First-principles data

Nb$_5$Ni (space group Cmmm) was studied in PBEsol+DMFT, where its largest lasting moment of a d shell in the paramagnet equals 0.137 μB, its largest instantaneous moment of a d shell equals 1.751 μB and its mass enhancement of the quasiparticles equals 1.172.

Within PBEsol+DMFT, an isolated sheet of NbSe$_2$Cl$_2$ is found to have a largest lasting moment of a d shell in the paramagnet of 0.000 μB and a largest instantaneous moment of a d shell of 1.579 μB.

Within PBEsol+DMFT, Mn2Al3Ga3 (space group C222) (-1.2% biaxial strain in the (001) plane) is found to have a largest lasting moment of a d shell in the paramagnet of 1.745 μB and a largest instantaneous moment of a d shell of 2.443 μB.

Within PBEsol+DMFT, Co$_3$P$_2$O$_8$ (space group P$\bar{1}$) is found to have a largest lasting moment of a d shell in the paramagnet of 2.903 μB and a largest instantaneous moment of a d shell of 2.924 μB.

Ni$_3$Fe (space group I4/mmm) (lattice fixed to that of Ni$_3$Al) was studied in PBEsol+DMFT, where its largest lasting moment of a d shell in the paramagnet equals 2.504 μB and its largest instantaneous moment of a d shell equals 2.735 μB.

Within PBEsol+DMFT, Ti$_6$PtAl$_2$ (space group P$\bar{6}$2m) is found to have a largest lasting moment of a d shell in the paramagnet of 0.221 μB, a largest instantaneous moment of a d shell of 1.676 μB and a mass enhancement of the quasiparticles of 1.227.

Fe$_2$Rh$_3$Pt$_2$ (space group C2/m) (lattice fixed to that of Ir$_2$Rh$_3$Pt$_2$) was studied in PBEsol+DMFT, where its largest lasting moment of a d shell in the paramagnet equals 2.746 μB and its largest instantaneous moment of a d shell equals 2.946 μB.

Within PBEsol+DMFT, Ba$_2$AgNiSb$_2$ (space group P$\bar{6}$m2) is found to have a largest lasting moment of a d shell in the paramagnet of 0.580 μB, a largest instantaneous moment of a d shell of 0.989 μB and a mass enhancement of the quasiparticles of 2.969.

MnRhBi$_3$ (space group Cmmm) was studied in PBEsol+DMFT, where its largest lasting moment of a d shell in the paramagnet equals 4.046 μB and its largest instantaneous moment of a d shell equals 4.117 μB.

Within PBEsol+DMFT, TiMoS$_2$Se$_2$ (space group P3m1) (under uniaxial strain of -1.5% in the [11$\bar{2}$0] direction) is found to have a largest lasting moment of a d shell in the paramagnet of 0.038 μB, a largest instantaneous moment of a d shell of 1.751 μB and a mass enhancement of the quasiparticles of 1.090.

CoNb2O6 (space group P42/mnm) was studied in PBEsol+DMFT, where its largest lasting moment of a d shell in the paramagnet equals 2.847 μB and its largest instantaneous moment of a d shell equals 2.881 μB.

Within PBEsol+DMFT, CoSn$_2$ (space group I4/mcm) (under uniaxial strain of +1% in the [100] direction) is found to have a largest lasting moment of a d shell in the paramagnet of 0.180 μB, a largest instantaneous moment of a d shell of 1.397 μB and a mass enhancement of the quasiparticles of 1.365.

ZrIrCo$_4$ (space group F$\bar{4}$3m) (under uniaxial strain of +1.5% in the [001] direction) was studied in PBEsol+DMFT, where its largest lasting moment of a d shell in the paramagnet equals 0.668 μB, its largest instantaneous moment of a d shell equals 1.562 μB and its mass enhancement of the quasiparticles equals 1.904.

Within PBEsol+DMFT, CoMn (space group P3m1) is found to have a largest lasting moment of a d shell in the paramagnet of 0.576 μB, a largest instantaneous moment of a d shell of 2.121 μB and a mass enhancement of the quasiparticles of 1.678.

CrPd2 (space group Fmmm) was studied in PBEsol+DMFT, where its largest lasting moment of a d shell in the paramagnet equals 3.790 μB and its largest instantaneous moment of a d shell equals 3.972 μB.

MnGa$_2$Al$_6$ (space group P$\bar{6}$2m) (P$\bar{6}$2m ordering, 67% unlike pairs) was studied in PBEsol+DMFT (remark: not the ground state), where its largest lasting moment of a d shell in the paramagnet equals 0.829 μB, its largest instantaneous moment of a d shell equals 2.200 μB and its mass enhancement of the quasiparticles equals 1.407.